When the elementary step acac* + O* → CH3C(O)CHC(CH2)O* + OH* on the (100) surface of iridium (acac: acetylacetonate) is calculated with r2SCAN+rVV10//rev-vdW-DF2 (remark: the same calculation in rev-vdW-DF2 missed its lab check), the activation energy relative to the separately adsorbed reactants is 0.94 eV.

We ran harmonic transition-state theory on rev-vdW-DF2 on the reaction Rh(C2H4)2(Cp)* → Rh(C2H4)(Cp)* + C2H4* on Rh(100) (remark: this method missed its lab check on barriers; a bond is so stretched that an adsorbate may be little more than its pieces; a pose with a barely broken bond is lower; an earlier saddle may be higher) and found that its log10 of the reverse rate constant in s⁻¹ at 300 °C, per site at unit coverages is 3.7.

We ran r2SCAN+rVV10 on a Pca2_1 HfO2 (100) slab in vacuum (6 cation layers) (polar c axis, 1 × (3 O → 2 N) per 25 Å² cell on each surface) (remark: not checked against measurements) and found that its film-center polar displacement along the bulk polar direction divided by the bulk polar displacement is 83 % and its magnitude of the cation off-centring relative to the anions, parallel to the surface, at the centre of the film is 0.242 angstrom.

We ran r2SCAN meta-GGA on an O atom (bonded to 4 In; 2.58 Å from the defect) at an O vacancy holding one H (charge +1; as H on metal; the missing O was bonded to 3 In and 1 Ga; nearest metals In at 2.2 Å, In at 2.2 Å, In at 2.2 Å, Ga at 2.3 Å and Ga at 4.0 Å) in non-crystalline In-Ga oxide of metal composition In:Ga = 2:1 (remark: not checked against measurements; a learned potential made the glass; without the cell's charged background, about 0.2 eV higher per unit of positive charge; with the core hole its sign may differ) and found that its O 1s BE shift (initial state only) vs. mean O BE of the defect-free film is -0.08 eV and its O 1s binding energy shift in the initial-state approximation, relative to the same atom without the defect is 0.12 eV.

We ran ωB97M-V/SMD//B3LYP-D4 with 12 explicit outer waters on the aqueous equilibrium [Ta(C6H5O7)(OH)3]⁻ ⇌ [TaO(C6H5O7)(OH)2]²⁻ + H⁺ (ligand, in any protonation state: citrate) (remark: this method missed its lab check; the method's mean absolute error on like measurements is 1.6 log units) and found that its −log K_a at 25 °C is 6.2 and its standard reaction free energy ΔG° at 25 °C is 35.1 kJ mol⁻¹.

We ran HSE06 hybrid DFT on Br on O's site in beta-Ga2O3 (C2/m) (on the O site with 3 Ga neighbours at a mean 1.91 Å, net spin 1 μB at charge +2 and 0 μB at charge +1) (remark: one charge is never the lowest (negative U); such values missed their lab check) and found that its effective phonon energy ħΩ in charge state +2, along the +2/+1 configuration coordinate is 25 meV, its ΔE_rel at q = +1, initial geometry q = +2 is 1.39 eV, its Huang–Rhys S of the final charge state +1 after a vertical transition at the geometry of charge state +2 is 38, its effective phonon energy ħΩ in charge state +1, along the +2/+1 configuration coordinate is 32 meV and its emission FWHM at 0 K for electron capture in charge state +2 is 0.58 eV.

We ran r2SCAN+rVV10 on NO-for-Se substitution in a free-standing octahedral (1T) PtSe2 monolayer and found that its thermodynamically stable charge state with the Fermi level at mid-gap is 0.00 e.

We ran optB88-vdW//rev-vdW-DF2 on the transfer of one hydrogen atom from adsorbed Mo(NH3)I2 to the Mo/N-terminated β-Mo2N(001) surface to leave adsorbed Mo(NH2)I2 (remark: the same calculation in rev-vdW-DF2 missed its lab check; the barrier may be too low, as DFT didn't follow the whole path) and found that its activation energy (E_a) relative to the adsorbed reactant state is 1.10 eV.

When one impact of a neutral 15 eV Ar atom on restructured amorphous Si3N4 with fluorine and NH (impinging along the normal, 0.1 Å off the middle of the widest gap between top atoms, lateral distances 0.24 Å to H sitting 1.7 Å below the top and 0.37 Å to N sitting 2.5 Å below the top, 0 K slab, when the force on the projectile peaks) is calculated with r2SCAN meta-GGA (remark: not checked against measurements; one trajectory, not a mean; a learned potential made the glass), the potential energy relative to the slab at rest and the projectile at infinity is 5.32 eV.

When the loss of one F atom from adsorbed Al(CH3)2F to the Pt(111) surface, leaving Al(CH3)2* and F* is calculated with harmonic transition-state theory on r2SCAN+rVV10//rev-vdW-DF2 (remark: the same calculation in rev-vdW-DF2 missed its lab check on barriers; the barrier may be far too high, as the path may not begin at the reactant's lowest pose; a reactant or product has no intact minimum), the log10 of the reaction probability per gas-surface collision at 300 °C is 0.0.

When Re on W's site in W2C (P-31m) (rich limits set by the pure elements or spontaneous vacancies, ignoring other compounds) is calculated with RPBE on r2SCAN geometries (remark: not checked against measurements), the heat of solution of bulk rhenium at the W-rich limit is 0.47 eV and the heat of solution of bulk rhenium at the C-rich limit is 0.42 eV.

We ran r2SCAN+rVV10 on rescaled r2SCAN geometries on O diffusing interstitially in VC (Fm-3m) (resting state: O_C + kicked-out C) (remark: not checked against measurements; run without spin, though r2SCAN would give the crystal moments; a lower path may have been missed) and found that its migration energy for three-dimensional diffusion excluding zero-point energy is 3.91 eV and its migration energy E_m for three-dimensional diffusion including r2SCAN ZPE is 3.92 eV.